According to PBEsol, CaSnN2 in R-3m (remark: doubtful: the gap is so narrow that the bands may be inverted) has a conduction-band effective mass of 0.22 mₑ.

At the rSCAN level, In2AlN3 in P3m1 (on the lattice of Ga2AlN3) shows a conduction-band effective mass of 0.18 mₑ.

According to revPBE+D3(BJ), CaAlSiH in P3m1 (-3% biaxial strain in the (0001) plane, other dimensions held) has a conduction-band effective mass of 0.37 mₑ.

At the r²SCAN level, antiperovskite K3OI (at 4 GPa) shows a conduction-band effective mass of 0.34 mₑ.

According to PBEsol, NaCl-type lithium iodide (remark: doubtful) has a conduction-band effective mass of 0.57 mₑ.

At the optB88-vdW level, MgZn2SSe2 in I-4m2 shows a conduction-band effective mass of 0.15 mₑ.

At the LDA level, Ca2PI in R-3m (remark: doubtful) shows a conduction-band effective mass of 0.44 mₑ.

According to PBE, CsCl-type cesium bromide in Pm-3m has a conduction-band effective mass of 0.32 mₑ.

According to rSCAN, 3C-silicon carbide has a conduction-band effective mass of 0.29 mₑ. When it is measured, the electron mass is 0.32 m_e (3C, conductivity).

At the r²SCAN level, ScInN2 in R-3m shows a conduction-band effective mass of 0.47 mₑ.

At the PBEsol level, MgZnSe2 in R3m shows a conduction-band effective mass of 0.13 mₑ.

According to LDA, LiMgAs in F-43m has a conduction-band effective mass of 0.29 mₑ.

At the SCAN level, CsCl-type rubidium iodide in Pm-3m shows a conduction-band effective mass of 0.30 mₑ. In experiments on RbI (Fm-3m), the electron mass is 0.72 m_e (polaron mass, cyclotron resonance).

At the GLLB-SC level, zinc-blende GaP in F-43m (at 2 GPa) shows a conduction-band effective mass of 0.32 mₑ. In the lab, GaP (F-43m) at ambient pressure shows an electron mass of 0.254 m_e.

At the GLLB-SC level, magnesium cyanamide in R-3m (-1.2% biaxial strain in the (0001) plane) shows a conduction-band effective mass of 1.03 mₑ.

At the PBE level, cooperite (platinum(II) sulfide) (-2.25% uniaxial strain along [001]) shows a conduction-band effective mass of 1.02 mₑ.

According to PBEsol+SOC, B1 barium selenide (-0.5% uniaxial strain along [110]) (remark: doubtful) has a conduction-band effective mass of 0.38 mₑ.

According to PBE, B2NP in P3m1 (-0.75% biaxial strain in the (0001) plane) (remark: doubtful: the gap is so narrow that the bands may be inverted) has a conduction-band effective mass of 0.42 mₑ.

According to optB88-vdW, rock-salt strontium sulfide (+2.4% uniaxial strain along [111], other dimensions held) has a conduction-band effective mass of 0.46 mₑ.

At the PBEsol level, beta-cristobalite silica in I-42d shows a conduction-band effective mass of 0.55 mₑ. As measured, SiO2 (amorphous) has an electron mass of 0.5 m_e (film, tunnelling effective mass, thermally grown thin oxide, Fowler-Nordheim tunnelling).

At the RPBE level, Al2AsSb in P-4m2 (at 4 GPa) shows a conduction-band effective mass of 0.19 mₑ.

At the PBEsol level, TiSiC2 in P-4m2 shows a conduction-band effective mass of 0.50 mₑ.

At the PBEsol level, ScGaN2 in R-3m (at 8 GPa) shows a conduction-band effective mass of 0.47 mₑ.

According to r²SCAN, YPS4 in I-4 (on the lattice of InPS4) has a conduction-band effective mass of 4.09 mₑ.

At the PBEsol level, Al4AsP3 in P-43m shows a conduction-band effective mass of 0.29 mₑ.

At the PBEsol level, SrMoS4 in I41/a shows a conduction-band effective mass of 0.86 mₑ.

At the PBEsol level, GaAl3Sb4 in I-42m shows a conduction-band effective mass of 0.14 mₑ.

At the PBEsol level, FeP2 in Pnnm (on the lattice of RuP2) (remark: doubtful: the gap is so narrow that the bands may be inverted) shows a conduction-band effective mass of 1.66 mₑ.

According to LDA, luzonite-type InGa3P4 in P-43m has a conduction-band effective mass of 0.13 mₑ.

According to PBEsol, GaBP2 in P-4m2 (remark: doubtful: the gap is so narrow that the bands may be inverted) has a conduction-band effective mass of 0.25 mₑ.

At the PBEsol+D3 level, cadmium telluride (-1.5% biaxial strain in the (110) plane) shows a conduction-band effective mass of 0.05 mₑ. Experiment gives unstrained CdTe (zincblende, F-43m) an electron mass of 0.11 m_e (300 K).

At the LDA level, SnGeSi4 in I-4m2 (remark: doubtful: the gap is so narrow that the bands may be inverted) shows a conduction-band effective mass of 0.26 mₑ.